Calculated properties

At the r²SCAN+rVV10 level, the reaction W-O + H2S → W-SH + H-O of one molecule with one W-O bond in amorphous-phase WO$_3$ (prior to gas exposure, at one typical 1.93 Å bond between the W to be attacked (bound to 6 O) and the leaving O (bound to 2 W, bond angle 109°)) (remark: a learned potential made the glass; its cells are open ones, with large voids) shows a q$_{Bader}$(attacked W) of 3.07 e and an AIM charge on the departing oxygen atom of -1.04 e.